{"compound": "TiAl3", "space_group": "I4/mmm", "system": "W on Ti's site", "method": "PBEsol on r2SCAN geometries", "remark": "not checked against measurements", "solution energy (against bulk W and bulk Ti) [eV]": 0.73}
{"compound": "Si replacing Al at the 180° (10-10) DW in wurtzite-phase AlN", "system": "inversion domain boundary of zigzag IDB* type, charge state +1, wall area per defect 93 Å², wall advancing as a flat plane", "method": "PBEsol on r2SCAN+rVV10 geometries", "remark": "not checked against measurements", "barrier for the same area of wall without the defect [eV]": 2.868}
{"compound": "alpha-Al2O3", "space_group": "R-3c", "system": "C on Al's site next to a vacancy of Al, charge +1, spin 3/2, about C1 symmetry, nucleus: Al with 6 O at 1.83 to 1.98 Å, 1.87 Å from the atom with the most spin", "method": "PBEsol on HSE06 geometries", "remark": "a state with opposed spins is lower; the ground state is unsure; the isotropic part lacks core polarization", "isotropic ²⁷Al hyperfine coupling a [MHz]": -6.79, "axial ²⁷Al hyperfine coupling b (A∥ = a + 2b) [MHz]": 0.27}
{"compound": "gaseous Zn(CF3)2⁺", "system": "doublet, cation of: bis(trifluoromethyl)zinc", "method": "ωB97X-D3(BJ)", "zero-point energy [eV]": 0.718}
{"compound": "Al(CH3) adsorbed on Al/Ni-terminated NiAl(110) precovered with 7.5 Cl per nm²", "system": "0.94 nm² cell", "method": "optB88-vdW//rev-vdW-DF2", "remark": "the same calculation in rev-vdW-DF2 missed its lab check on clean surfaces", "formation energy (against Al(s), CH4(g) and H2(g)) [eV]": -1.13, "change in adsorption energy from the clean surface (positive if weaker) [eV]": -0.74}
{"compound": "interfacial H in the Mo(110)/N-TiN(111) coincidence interface (N-terminated TiN)", "system": "0.98 nm² of interface per solute atom, surface cell ratio 14:13, relative rotation 0.8°, residual TiN strain 0.2% / -2.7%", "method": "r²SCAN", "remark": "not checked against measurements; an idealized interface, with no sites tried inside the TiN; the fracture surfaces are metastable", "free-surface segregation energy from an interstitial site in bulk Mo (negative if bound) (solute on the TiN fracture surface) [eV]": -2.05}
{"compound": "the transition state of the gas-phase reaction Hf(CH3)2Cp2 + cyclo[NHSiH2NHSiH2] → Hf(cyclo[NSiH2NHSiH2])(CH3)Cp2 + CH4", "system": "singlet path; second reactant: a molecular model of a silazane ring of two Si; surface modeled: silicon nitride", "method": "ωB97X-D3(BJ)", "magnitude of the imaginary frequency [cm-1]": 1186, "Hf-H distance (additional bond between the two reactants) [Å]": 2.13, "Hf-H Mayer bond order (additional bond between the two reactants)": 0.23, "total Hirshfeld charge on the first reactant's atoms [e]": 0.09}
{"compound": "Y,F-codoped monoclinic Hf0.5Zr0.5O2 (P21/c) with Y on 6.25% of cation sites and F on 3.12% of anion sites", "system": "fully relaxed Hf15Zr15Y2O62F2 supercell, one special quasi-random structure", "method": "LDA", "mean static permittivity (at fixed strain)": 18.0, "lowest principal static permittivity (at fixed strain)": 15.1, "middle principal static permittivity (at fixed strain)": 18.6, "highest principal static permittivity (at fixed strain)": 20.3}
{"compound": "4H-silicon carbide", "system": "substitutional cobalt impurity at the silicon site (CoSi), 4H, charge state 0, S = 1/2, hexagonal Si site, approximately Cs symmetry", "method": "r2SCAN on HSE06 geometries", "remark": "may be spin-contaminated", "net spin on all the C atoms [electrons]": 0.05, "net spin on all the Co atoms [electrons]": 0.86, "net spin on all the Si atoms [electrons]": 0.09}
{"compound": "m-hafnium dioxide", "system": "hydrogen interstitial defect neighboring a substitutional fluorine impurity at the oxygen site (H(i)–F(O)), O site type: 4 × Hf at mean 2.20 Å, spin polarization 1 μB at q = -1 and 0 μB at q = -2, metastable minimum used for q = -1", "method": "DD-r2SCAN", "remark": "it has rearranged away from the named sites; one charge is never the lowest (negative U)", "transition level above valence band (-1/-2) [eV]": 5.78, "transition level below conduction band (-1/-2) [eV]": 0.80}
{"compound": "β-gallia", "system": "substitutional platinum impurity at the gallium site (PtGa), Ga site, CN = 6 (O), d_avg = 2.00 Å, M = 1 μB (q = 0), 0 μB (q = -1)", "method": "HISS", "mass-weighted displacement ΔQ between the charge states (0/-1) [amu^½ Å]": 2.87, "largest displacement of an atom between the charge states (0/-1) [Å]": 0.45}
{"compound": "gas-phase dissociation Sn(OH)(dmamp) → Sn(dmamp) + OH", "system": "dmamp: 1-dimethylamino-2-methyl-2-propoxo", "method": "PBE0-D3(BJ)//ωB97X-D3(BJ)", "remark": "not checked against measurements", "bond dissociation energy at 0 K [eV]": 4.01}
{"compound": "amorphous InGaZnO4 of low density (4.75 g/cm³)", "system": "Zn atom (neighbours O at 1.85, 1.89 and 1.90 Å; nearest metal Ga at 2.88 Å; 2.46 Å from the defect) at an O vacancy (charge +2; the missing O was bonded to 1 In, 1 Ga and 1 Zn; nearest metals In at 2.4 Å, Zn at 2.5 Å, Ga at 3.0 Å, Ga at 3.4 Å and Zn at 3.8 Å)", "method": "LAK ΔSCF on r2SCAN geometries", "remark": "not checked against measurements; a learned potential made the glass; includes a lasting rearrangement of the glass; without the cell's charged background, about 0.2 eV higher per unit of positive charge", "core-level Zn 2p binding-energy shift (relative to its element's mean in the defect-free film) [eV]": -0.04}
{"compound": "otherwise bare Si(001)-2×1 surface with a full top layer of As atoms", "system": "reaction Ge (adatom) + As (top layer) → Ge (top layer) + As (adatom) (incorporation of an adatom), slab model with a 2.36 nm² lateral cell", "method": "HSE06-D3(BJ)//r2SCAN+rVV10", "remark": "not checked against measurements; includes a rearrangement of the surface", "incorporation energy (negative if favourable) [eV]": 0.61}
{"compound": "Ruddlesden-Popper Sr5Ti4O13", "system": "(001) film at +1% biaxial strain, space group Cmc21, the ideal Ruddlesden-Popper cell's axes a ≤ b", "method": "PBEsol", "remark": "the same calculation in r2SCAN+rVV10 missed its lab check; functionals disagree on how polar it is; the cell is polar, so this may be a frozen ferroelectric's response; its symmetry isn't settled; r2SCAN+rVV10 missed a lab check of how strain shifts anatase's soft mode", "soft-mode frequency along a [cm-1]": 42, "soft-mode frequency along b [cm-1]": 42, "soft-mode frequency along c [cm-1]": 165, "soft-mode share of the ionic permittivity along a": 0.14, "soft-mode share of the ionic permittivity along b": 0.14, "soft-mode share of the ionic permittivity along c": 0.23}
{"compound": "Ga-doped 3C-SiC (F-43m) with 3.7% of the Si sites substituted (1.8×10²¹ cm⁻³)", "system": "periodic charge-neutral doping, pristine r2SCAN lattice constants, SOC not included", "method": "LAK on r2SCAN geometries", "remark": "not checked against measurements", "Fermi level below the valence band edge (undoped host with as many holes in jellium) [eV]": 0.184}
{"compound": "amorphous In-Zn-O with In:Zn = 1:5", "system": "Zn atom (neighbours O at 1.90, 2.01, 2.02 and 2.11 Å; nearest metal Zn at 2.79 Å), defect-free, melt-quenched sample 1", "method": "LAK ΔSCF on r2SCAN geometries", "remark": "not checked against measurements; a learned potential made the glass", "core-level Zn 2p binding-energy shift (relative to its element's mean in the defect-free film) [eV]": 0.27}
{"compound": "zinc(II) oxide", "system": "lithium interstitial defect neighboring a substitutional magnesium impurity at the zinc site (Li(i)–Mg(Zn)), charge +1, atom: O with 1 Li at 1.93 Å, 1 Mg at 2.00 Å and 3 Zn at 2.03 to 2.06 Å, 1.9 Å from the defect", "method": "HSE06 ΔSCF on r2SCAN geometries", "remark": "such values missed their lab check", "core-level O 1s binding-energy shift (relative to the perfect crystal) [eV]": 0.58}
{"compound": "CH2 on the (110) surface of tungsten", "method": "rev-vdW-DF2", "remark": "this method missed its lab check", "formation energy (against CH4(g) and H2(g)) [eV]": 0.04}
{"compound": "non-crystalline In–Ga–Zn oxide with [In]:[Ga]:[Zn] = 2:1:1", "system": "Zn atom (bonded to 5 O at 2.01 to 2.13 Å), defect-free, melt-quenched sample 1", "method": "LAK on r2SCAN geometries", "remark": "such values missed their lab check; a learned potential made the glass", "quadrupole coupling C_Q of ⁶⁷Zn [MHz]": -12.7}
{"compound": "free pair of neutral krypton and iridium atoms", "system": "lowest-energy state found, with respect to the isolated atoms", "method": "scalar-relativistic CCSD(T)", "remark": "not checked against measurements; lacks spin-orbit coupling, which matters here", "interaction energy (1.8 Å apart) [eV]": 6.240, "interaction energy (2 Å apart) [eV]": 2.312, "interaction energy (2.2 Å apart) [eV]": 0.946, "interaction energy (2.4 Å apart) [eV]": 0.637, "interaction energy (2.6 Å apart) [eV]": 0.352}
{"compound": "polar orthorhombic (Pca21) HfO2 with Sr on 3.12% of the cation sites and compensating vacancies on 1.56% of the O sites", "system": "(001) film at -2% biaxial strain, one quasi-random Hf31SrO63 cell, single domain, axis 1 the long one and 3 along the polarization as counted from fluorite", "method": "LDA", "remark": "not checked against measurements", "elastic constant C11 [GPa]": 462, "elastic constant C22 [GPa]": 393, "elastic constant C33 [GPa]": 416, "elastic constant C23 [GPa]": 149, "elastic constant C13 [GPa]": 154, "elastic constant C12 [GPa]": 206}
{"compound": "amorphous SiO2 with 4.1 OH per nm²", "system": "reaction BuNH2 → C4H10N* + H* (by N-H scission, opening one of the surface's Si-O bonds; BuNH2 = butylamine), 1.45 nm² cell, gas at 10 Pa", "method": "transition-state theory on optB88-vdW//r2SCAN+rVV10", "remark": "r2SCAN+rVV10 missed its lab check on sticking probabilities; one patch of a glass that a learned potential made; the product can fall back, so it assumes a further step that takes 1 s; the slab has a lower form; with estimated vibrations", "log10 of the net rate per site in s⁻¹, ignoring competing reactions (150 °C)": -10.4, "log10 of the net rate per site in s⁻¹, ignoring competing reactions (250 °C)": -8.8, "log10 of the net rate per site in s⁻¹, ignoring competing reactions (350 °C)": -9.5, "log10 of the net rate per site in s⁻¹, ignoring competing reactions (450 °C)": -10.2}
{"compound": "bare Cu(111)", "system": "reaction Ru(tmm)(CO)3 → Ru(tmm)(CO)2* + CO* (Ru(tmm)(CO)3 = tricarbonyl(trimethylenemethane)ruthenium) at a full inhibitor layer of pivalic acid (bound by tBuCOOH → C5H9O2* + ½ H2; 3.4 per nm²), 1.48 nm² cell", "method": "r2SCAN+rVV10", "remark": "an unconfirmed saddle; the inhibitors move aside, over an unknown barrier", "Bader charge of the reacting Ru atom at the transition state [e]": 0.63, "Bader charge of the reacting C atom at the transition state [e]": 0.76}
{"compound": "the reaction CH3CCHC(CH3)O* → CH3CCHC(CH2)O* + H* on Mo(110)", "method": "optB88-vdW//rev-vdW-DF2", "remark": "the same calculation in rev-vdW-DF2 missed its lab check", "activation barrier from the adsorbed reactant [eV]": 0.59}
{"compound": "TiO2 (anatase, 8 f.u.) with Ti partially replaced by 4 Sc and 4 Ta", "system": "most stable ordering identified (P2/c), optimized at zero stress, undistorted anatase axes labeled so that a ≤ b, single-domain state at 0 K and fixed strain", "method": "LDA", "remark": "the same calculation in r2SCAN+rVV10 missed its lab check", "permittivity between fields of ±1 MV/cm (along b)": 15.6, "polarization induced by 1 MV/cm (along b) [μC/cm²]": 1.29, "energy density stored at 1 MV/cm (along b) [J/cm³]": 0.64}
{"compound": "monoclinic zirconium oxide", "system": "substitutional rhenium impurity at the zirconium site (ReZr), spin-polarized, total moment 0 μB at charge state +3 and 1 μB at charge state +2", "method": "HISS", "remark": "such values missed their lab check", "relaxation energy (charge +3, from the geometry of charge +2) [eV]": 0.95, "Huang Rhys factor (charge +3, from the geometry of charge +2)": 18, "effective phonon energy (charge +3, along the +3/+2 configuration coordinate) [meV]": 45, "relaxation energy (charge +2, from the geometry of charge +3) [eV]": 1.03, "Huang Rhys factor (charge +2, from the geometry of charge +3)": 20, "effective phonon energy (charge +2, along the +3/+2 configuration coordinate) [meV]": 45}
{"compound": "free pair of neutral boron and hafnium atoms", "system": "lowest electronic state found, head-on collision, vs. center-of-mass energy", "method": "scalar-relativistic LDA", "remark": "not checked against measurements", "distance of closest approach (at 1000 eV) [Å]": 0.4112, "distance of closest approach (at 3000 eV) [Å]": 0.2684}
{"compound": "reaction of adsorbed Al(N(CH3)2)2 with adsorbed Ti(CH3)Cl3 to form adsorbed Al(N(CH3)2)2Cl and Ti(CH3)Cl2 on the Al-terminated (110) surface of γ-TiAl", "method": "harmonic transition-state theory on optB88-vdW//rev-vdW-DF2", "remark": "the same calculation in rev-vdW-DF2 missed its lab check on barriers; close to its periodic image, so may depend on the cell's size", "log10 of the backward rate constant in s⁻¹ (300 °C, per site at unit coverages)": 9.6}
{"compound": "non-crystalline In–Ga–Zn oxide with [In]:[Ga]:[Zn] = 1:2:1", "system": "O atom (neighbours Ga at 1.88 Å (which has 4 O), Zn at 2.03 Å (4 O), Zn at 2.05 Å (4 O); 3.58 Å from the defect) at an O vacancy (charge +2; the missing O was bonded to 1 In and 2 Ga; nearest metals In at 1.8 Å, Ga at 2.1 Å, Ga at 2.9 Å, Zn at 3.2 Å and Ga at 3.3 Å), broadening = 1 eV, energy calibrated to expt. ZnO peak", "method": "r2SCAN with a full core hole", "remark": "not checked against measurements; a learned potential made the glass", "peak cross-section of the O K-edge absorption (1st of 3 peaks) [Mb]": 1.70, "peak cross-section of the O K-edge absorption (2nd of 3 peaks) [Mb]": 0.72, "peak cross-section of the O K-edge absorption (3rd of 3 peaks) [Mb]": 0.47}
{"compound": "Ir(111), with a quarter layer of O in fcc hollows (2×2)", "system": "surface Ir atom (bonded to H and 9 Ir; 1.2 Å below the adsorbate-free surface's top heavy atom) beside intact adsorbed SiMe4, coverage 0.98 per nm²", "method": "r2SCAN ΔSCF on r2SCAN+rVV10 geometries", "remark": "its lab check passed, but had no case like this", "core-level Ir 4f7/2 binding energy (from the Fermi level, calibrated to one measured line) [eV]": 60.32, "core-level Ir 4f7/2 binding-energy shift (relative to the substrate's own line) [eV]": -0.49, "initial-state part of the Ir 4f7/2 shift (relative to the substrate's own line) [eV]": -0.52, "final-state (screening) part of the Ir 4f7/2 shift (relative to the substrate's own line) [eV]": 0.03}
{"compound": "bare (100) face of TiN", "system": "N atom (bonded to H, C and N) of intact adsorbed benzotriazole, surface coverage 0.86 nm⁻²", "method": "PBEsol ΔSCF on r2SCAN+rVV10 geometries", "remark": "its lab check passed, but had no case like this", "core-level N 1s binding energy (from the Fermi level, calibrated to one measured line) [eV]": 401.25, "core-level N 1s binding-energy shift (relative to the substrate's own line) [eV]": 3.82}